Computed values

With r²SCAN+U shifted to the HSE06 gap, we obtain for orthorhombic MnCr2O4 (Pnma, No. 62) a direct absorption onset at α = 1 μm⁻¹ of 4.54 eV, a calculated blueshift of the absorption onset from the bandgap of 0.14 eV, a direct absorption onset at α = 10 μm⁻¹ of 4.81 eV, a direct absorption coefficient at 589 nm of 0.00 per μm and a photovoltaic efficiency limit of a 0.5 μm film from direct optical transitions of 0.0 %.
With r2SCAN, we obtain for tetragonal CaIrPtGe2 (I-4m2, No. 119) a number of 4p electrons per germanium atom in filled states of 3.1 and a mean energy of the filled germanium 4p states measured from the Fermi level of -4.41 eV.
Calculations on monoclinic Fe2PoCl8 (C2/m, No. 12) with r²SCAN+U+rVV10 yield a cell volume per atom of 27.0 Å3/atom.
With r²SCAN+rVV10, we obtain for monoclinic IrHCl6 (C2/m, No. 12) a nearest-neighbour H–Cl distance of 1.56 Å and a nearest-neighbour Ir–Cl distance of 2.28 Å.